Calculated properties

crystal, space group, system, functional, remark, surface energy σ [J m-2]
KIn2Ga2, I4/mmm, "(100) surface, 6.9 Å film", DFT (r2SCAN), doubtful: it includes the strain energy of another functional's geometry, 0.56
rhombohedral ordered GaP0.2As0.8(11-20) surface, "R3m, #160", 8.1 Å thin film, DFT (PBE), -, 0.57
corundum-type Rh2O3(0001) surface, -, 4.6 Å thin film, optB88-vdW, -, 1.50
full-Heusler TiRu2Al(110) surface, -, 12.8 Å thin film, DFT (LDA), doubtful: it includes the strain energy of another functional's geometry, 2.66
HfTiSiGe, Pm, "(010) surface, 12.9 Å film", MACE-MPA-0 (machine-learned potential), -, 1.66
monoclinic IrPtSi2(001) surface, "P21/m, #11", 6.1 Å thin film, DFT (PBE), -, 1.75
MgAg2, C2/m, "(110) surface, 5.9 Å film", DFT (LDA), doubtful: it includes the strain energy of another functional's geometry, 1.14
orthorhombic ordered Hf0.5Ti0.5Si2(010) surface, "Amm2, #38", 5.4 Å thin film, DFT (PBEsol), -, 2.25
orthorhombic HfTiN(010) surface, "Cmmm, #65", 3.7 Å thin film, DFT (PBE), doubtful: it includes the strain energy of another functional's geometry, 2.52
monoclinic FeCo5(001) surface, "P2/m, #10", 18.1 Å thin film, PET-OMat-S (machine-learned potential), -, 2.10
monoclinic HfO2, P21/c, "(010) surface, 5.2 Å film", PET-OMAD-S+D3(BJ) (machine-learned potential), -, 3.13
trigonal Ti2CN(10-10) surface, "P-3m1, #164", 10.4 Å thin film, PET-OMat-S (machine-learned potential), -, 2.25
Zr2TiN3, P-3m1, "(10-10) surface, 5.5 Å film", DFT (PBEsol), -, 2.87
rhombohedral CsRbClI(11-20) surface, "R3m, #160", 5.1 Å thin film, MACE-MPA-0+D3(BJ) (machine-learned potential), -, 0.26
RuCo, R-3m, "(11-20) surface, 3.9 Å film", DFT (PBEsol), not the ground state, 3.06
cubic Mg3Lu(111) surface, "Pm-3m, #221", 7.8 Å thin film, PET-OMat-S (machine-learned potential), -, 0.78
Heusler LuCu2In(110) surface, "Fm-3m, #225", 7.0 Å thin film, PET-OMat-S (machine-learned potential), -, 1.16
monoclinic In3Al2P4Sb(010) surface, "Cm, #8", 4.1 Å thin film, DFT (PBEsol), -, 0.56
hexagonal MnNiAl(11-20) surface, "P63/mmc, #194", 4.1 Å thin film, DFT (PBE), -, 1.82
CoTi, Pm-3m, "(110) surface, 8.3 Å film", DFT (PBEsol), doubtful, 1.94
orthorhombic CoCu3(110) surface, "Pmmm, #47", 4.1 Å thin film, DFT (PBEsol), -, 1.78
NiAs-type CrSb(11-20) surface, -, 5.9 Å thin film, DFT (PBEsol), -, 1.34
rhombohedral CdZn4S4Se(11-20) surface, "R3m, #160", 5.8 Å thin film, DFT (PBEsol), -, 0.48
Ga3AlAs4, Cm, "(010) surface, 10.2 Å film", DFT (PBE), -, 0.52